Simulation summary

When the reaction Ru(chd)(CO)3* → Ru(chd)(CO)2* + CO* on Al-terminated RuAl(100) precovered with 22.3 Ru per nm² (1.61 nm² cell, chd: 1,3-cyclohexadiene) is calculated with harmonic transition-state theory on rev-vdW-DF2 (remark: this method missed its lab check on clean surfaces' barriers; the surface itself rearranges; the layer rearranges into a higher form than its reference, and a lower one may exist; an adsorbate's ring lies on the surface, and has nearly left its metal; it may split as it lands; the barrier may be too high, as the path starts above the reactants' lowest state; the search may have missed a lower arrangement of the layer; may be too fast, as any rise to the separated fragments isn't counted), the 200 °C forward rate constant, log10(k/s⁻¹) is 7.6, the 300 °C forward rate constant, log10(k/s⁻¹) is 8.6 and the 400 °C forward rate constant, log10(k/s⁻¹) is 9.3.
We ran rev-vdW-DF2 on a bilayer of HfSSe (S-Hf-Se from the bottom) on ZrS2 in AbC AbC stacking (sites lettered from the bottom, anions in capitals, strained to a common lattice) (remark: not checked against measurements) and found that its energy of the valence band top measured from the vacuum level above is -5.901 eV and its CBM vs. vacuum (top surface) is -5.465 eV.
We ran r2SCAN on r2SCAN+rVV10 geometries on a C atom (bonded to 3 H and Si; one of 3 alike) of intact adsorbed SiMe3(NMe2) on clean Cu2O(111) (coverage 0.81 per nm²) (remark: another termination may be more stable; the surface is metastable, as it has a lower form) and found that its Bader effective charge of carbon in the ground state is -0.71 e, its net Bader charge of the core-ionized carbon atom, core-hole charge included is -1.45 e, its gain in QTAIM electron population of the adsorbate due to the core hole (exaggerates the charge transfer) is 0.12 and its initial-state C 1s CLS range over like atoms (max − min) is 0.35 eV.
We ran DFT-r2SCAN on one impact of a neutral 25 eV Ar atom on unsupported ML h-BN (incident along the normal, on a line that passes 0.71 Å from B at the top and 0.73 Å from N at the top, slab at 0 K, at the moment of the greatest force on the projectile) (remark: not checked against measurements; one trajectory, not a mean) and found that its potential energy U, with U = 0 for the slab at rest and the projectile infinitely far away is 11.91 eV.
We ran ωB97M-V/SMD//B3LYP-D4 on the aqueous cleavage of the Ge-Si bond of GeH2-Si on an edge of a ten-atom cage cut from silicon and capped with H, as on a (100) face, with Si elsewhere (a cluster model of SiGe) by water (3 further explicit waters, in pure water, direct path with no adduct) (remark: this method missed its lab check; no saddle was found, so a constrained structure stands in for it) and found that its ΔE_elec(TS1), Ge–O forms and Ge–Si breaks, referenced to separated reactants is 129.5 kJ mol⁻¹.
We ran rev-vdW-DF2 on the fragmentation of surface-bound Zn(C2H5)2 into surface-bound Zn(C2H5) and C2H5 on the (111) face of iridium initially covered by 4.8 C2H5/nm² (1.03 nm² cell) and found that its d(Zn–C) at the transition state for the bond being cleaved is 2.17 angstrom, its transition-state imaginary-mode wavenumber with immobile slab atoms, sign dropped is 39 cm-1, its net QTAIM charge on the adsorbate in the transition state is 0.18 e and its zero-point energy correction to the forward activation energy is 0.00 eV.
We ran HSE06 ΔSCF on r2SCAN+rVV10 geometries on a Mg atom (bonded to 5 C, and to 2 O of the surface) of intact adsorbed MgCp2 on hydroxylated monoclinic ZrO2(-111) surface (4.5 bridging OH/nm²) (coverage 0.75 per nm²) (remark: not checked against measurements; partly dissociated, with a bond stretched by over 18%; a bond of the surface opens) and found that its Mg 2p3/2 BE shift referenced to Mg bonded to 10 C in the free bis(cyclopentadienyl)magnesium molecule is -1.75 eV.
We ran HSE06 + one-dimensional multiphonon theory on the complex formed by Al-site Ge and a N vacancy defect (GeAl–VN) in wurtzite AlN (net spin 1 μB at charge -1 and 0 μB at charge -2, in a metastable form at charge -1) (remark: one charge is never the lowest (negative U); other routes probably dominate; depends on where the coupling is taken; such values missed their lab check badly, and real capture can be far faster) and found that its electron capture cross section by direct multiphonon emission at 300 K for the defect in charge state -1 is 2.8e-20 cm², its electron capture cross section by direct multiphonon emission at 150 K for the defect in charge state -1 is 5e-21 cm², its electron capture cross section by direct multiphonon emission at 450 K for the defect in charge state -1 is 6.7e-20 cm², its electron capture coefficient Cn at 300 K by direct multiphonon capture, initial charge state -1 is 6e-13 cm³/s and its activation energy of the electron capture cross-section near 300 K, charge state -1 is 0.06 eV.